Crystal, Space group, Case, measured, Theory, Remark, Formation energy [eV per atom]
cubic Nb4Ru8Li3In, "Pm-3m, no. 221", -, -, optPBE-vdW, -, -0.1
trigonal Ir3Co5Ni2, "P3m1, no. 156", -, -, r2SCAN, doubtful: it includes the strain energy of another functional's geometry, 0.1
monoclinic MgBeCd2Te4, "Cm, no. 8", -, -, PBEsol, -, -0.4
orthorhombic ScRu2CP, "Cmcm, no. 63", -, -, PBEsol, -, -0.6
Zn6S5Se, C2, -, -, PBEsol, -, -0.8
tetragonal Ta8Rh2GaSn, "P422, no. 89", -, -, PET-OMAD-S (machine-learned potential), -, -0.2
tetragonal Sr2PtAuAl12, "I4/mmm, no. 139", -, -, HSE06, -, -0.5
wolframite-type MgMoO4, P2/c, -, MgMoO4 (C2/m): formation enthalpy -329.9 kcal/mol (298 K), WC, doubtful: it includes the strain energy of another functional's geometry, -2.3
triclinic ordered YSe0.25S1.75, "P1, no. 1", -, -, HSE06, -, -1.9
trigonal CuGa3Ge, "P3121, no. 152", -, -, r2SCAN, -, 0.1
monoclinic MnFe2CoNi6, "P21/m, no. 11", -, -, PBEsol, -, 0.0
tetragonal NbPdGa, "I4mm, no. 107", -, -, r2SCAN, -, -0.5
rhombohedral MgSnSi2O6, "R3, no. 146", "freestanding sheet, 1 monolayer", -, r2SCAN+rVV10, doubtful: it includes the strain energy of another functional's geometry, -2.6
monoclinic BaCaSr2Zn2Bi4, "Cm, no. 8", -, -, PBEsol+D3(BJ), doubtful: it includes the strain energy of another functional's geometry, -0.7
FeCo3Ga2, P4/mmm, -, -, PBEsol, -, -0.2
rhombohedral ordered Ga0.375Al0.625Sb, "R3m, no. 160", -, -, PBEsol, -, -0.1
monoclinic Mo2SSeTe2, "C2/m, no. 12", "freestanding sheet, 1 monolayer", -, PET-MAD-S 1.6+D3(BJ) (machine-learned potential), -, -0.5
monoclinic NaLa2TlSe4, "P2/m, no. 10", -, -, WC, -, -1.6
trigonal CsKSnF6, "P3m1, no. 156", -, -, TPSS, -, -2.7
tetragonal Ni2ZnAl2, "P4/mbm, no. 127", -, -, HSE06, -, -0.5
monoclinic In2Ga4Te3S3, "Cm, no. 8", -, -, SCAN+rVV10, -, -0.5
monoclinic TiTeSe2, "Pm, no. 6", -, -, SevenNet-l3i5 (machine-learned potential), doubtful: it includes the strain energy of another functional's geometry, -0.7
monoclinic SnSTe, "P21/c, no. 14", -, -, PET-OMat-S+D3(BJ) (machine-learned potential), -, -0.2
LiBaP, P63/mmc, -, -, vdW-DF3-opt2, doubtful: it includes the strain energy of another functional's geometry, -1.0